Calculated properties

Formula, Symmetry, System, Functional, Remark, Result
Ga5AlAs3Sb3, "Cm, monoclinic", "Te dopant on an As site (site 3 of 3), 1 in every 9 substituted", DFT-PBEsol, -, calculated E_gap (HOMO-LUMO) 0.000 eV
SbAt3, "R-3, rhombohedral", -, DFT (LDA), -, heat of formation -0.39 eV per atom
V2In, "I4/mmm, tetragonal", -, DFT-PBEsol, -, elastic tensor component C33 220.4 GPa; elastic tensor component C44 111.4 GPa; Voigt-Reuss-Hill Poisson ratio ν_VRH 0.245; polycrystalline longitudinal sound velocity 5.897 km/s; shear sound speed (polycrystalline) 3.429 km/s; Debye temperature Θ_D from the average sound velocity 453.9 K
Ti3Ni3Ge2Si (10-10) surface, "P-62m, hexagonal", 21.3 Å slab, PET-OMat-S (machine-learned potential), -, surface energy per unit area 2.05 J m⁻²
Hf2ZrAgN, P4/mmm, "neutral Hf-on-Zr antisite, 30-atom cell", DFT-PBEsol, -, N(E) within ~0.4 eV of E_F 0.536 states/eV per atom
Ca3RhCu, "Pmmn, orthorhombic", -, SOGGA, doubtful, N(E) within ~0.2 eV of E_F 0.560 states/eV per atom
Ti5Ir6Zn, Immm, -, DFT-PBEsol, without LO-TO splitting, ω_max(Γ) 308 1/cm
In3TiSn2O6, "C2/m, monoclinic", -, DFT-PBEsol, -, bulk modulus 114 GPa
GaBP2, "Pmc21, orthorhombic", -, DSH+SOC, -, calculated width of the largest electronic gap close to E_F 1.011 eV; calculated E_gap (HOMO-LUMO) 1.011 eV
SnSi5C3Ge3, "Pmm2, orthorhombic", "neutral antisite Sn on the Si sublattice (site 4 of 5), supercell of 48 atoms", DFT-HSE06, -, N(E) within ~0.4 eV of E_F 0.050 states/eV per atom
LaPt2Zn4, "P42/mnm, tetragonal", "neutral vacant Zn site, supercell of 28 atoms", DFT-r2SCAN, -, N(E) within ~0.4 eV of E_F 0.392 states/eV per atom
B8 BaO, -, "Br dopant on an O site, dopant: Br, 6.25%", DFT-r2SCAN, doubtful, cell spin magnetic moment 0.105 μB; highest spin moment of any atom 0.003 μB
Pd6Cu2Ge, "C2/m, monoclinic", "Ga dopant on a Ge site, 1 in every 4 substituted", DFT-r2SCAN, -, N(E) within ~0.4 eV of E_F 0.530 states/eV per atom
RuPt, "C2/m, monoclinic", "Zn dopant on a Pt site, 1 in every 18 substituted", DFT-r2SCAN, -, substitution energy -0.77 eV
In7AsSb6, R3m, "neutral Sb vacancy (site 5 of 6), 42-atom cell", WC, -, N(E) within ~0.4 eV of E_F 0.157 states/eV per atom
Ni7Al3, "C2/m, monoclinic", -, MACE-MPA-0 (machine-learned potential), -, shear modulus (VRH average) 78.09 GPa; VRH Young's modulus 204.1 GPa; Voigt-Reuss-Hill Poisson ratio ν_VRH 0.306; polycrystalline longitudinal sound velocity 6.259 km/s; shear sound speed (polycrystalline) 3.306 km/s; Debye temperature Θ_D from the average sound velocity 488.5 K
Cd3ZnS2Te2, "Pmm2, orthorhombic", "neutral antisite Te on the Cd sublattice (next to 4 S), 32-atom host supercell, chemical potentials taken from the elemental phases", PET-OMat-S (machine-learned potential), -, energy of formation 3.06 eV
NiAlNO, P4/nmm, "(101) surface, 9.4 Å film", DFT-r2SCAN, -, average nearest-neighbor distance 1.860 angstrom; film thickness (nucleus to nucleus) 7.445 angstrom; minimum nearest-neighbour distance 1.834 angstrom
BaVSn2F8, P-1, "(010) surface, 16.5 Å film", r²SCAN+D3(BJ)-ATM, -, calculated band gap 0.71 eV
tetragonal zircon BiVO4, -, "W dopant on a vanadium site, 1 in every 6 substituted", DFT-HSE06, -, calculated width of the largest electronic gap close to E_F 2.787 eV; calculated E_gap (HOMO-LUMO) 0.000 eV; cell spin magnetic moment 1 μB; highest spin moment of any atom 0.504 μB
CaCuP2, -, "(100)-oriented film, thickness ≈ 10 Å, indices referred to the ordered cell, Y substituted for the outermost Ca", DFT-HSE06, doubtful, N(E) within ~0.2 eV of E_F 0.208 states/eV per atom
B5P2As2Sb, "Imm2, orthorhombic", -, DFT-HSE06, -, calculated width of the largest electronic gap close to E_F 1.088 eV; calculated E_gap (HOMO-LUMO) 1.088 eV
Hf3TiBi4, Pmmn, "sheet, 1 layer", DFT (LDA), doubtful, N(E) within ~0.2 eV of E_F 0.561 states/eV per atom
Sr3CaS4 (110) surface, "P4/mmm, tetragonal", 11.8 Å slab, DFT-HSE06, -, E_vac − E_CBM 1.67 eV
CoNbGe2 (100) surface, "P4/nmm, tetragonal", 9.2 Å slab, DFT-HSE06, -, N(E) within ~0.2 eV of E_F 0.365 states/eV per atom
Sc4AsS3 (100) surface, "I4/mmm, tetragonal", 7.8 Å slab, DFT-HSE06, -, calculated band gap 0.00 eV
BaSrAg2Sb2, "P-3m1, trigonal", "neutral vacant Sb site, supercell of 24 atoms", PBEsol+D3, doubtful, cell spin magnetic moment 0.452 μB; highest spin moment of any atom 0.059 μB
BaSrCu3O5, "Amm2, orthorhombic", -, r²SCAN-L, doubtful: it includes the strain energy of another functional's geometry, heat of formation -1.61 eV per atom
Co5InAl4 (110) surface, "P4/mmm, tetragonal", 6.0 Å slab, DFT (LDA), -, E_vac − E_F 4.90 eV
InAl2BN4, P-42m, -, DFT-HSE06, -, calculated width of the largest electronic gap close to E_F 3.301 eV; calculated E_gap (HOMO-LUMO) 3.301 eV
CoGeTe (001) surface, "Pbca, orthorhombic", 5.5 Å slab, r²SCAN+rVV10, -, surface energy per unit area 0.98 J m⁻²
Ti2ZnGa, "P4/mmm, tetragonal", "neutral antisite Ga on the Zn sublattice, supercell of 32 atoms", BEEF-vdW, -, N(E) within ~0.4 eV of E_F 0.859 states/eV per atom